Calculated properties

Formula & Symmetry & Functional & E$_{f}$ [eV atom⁻¹] \\
\hline
MnFe$_{14}$Al intermetallic & Cmmm & r2SCAN meta-GGA & -0.01 \\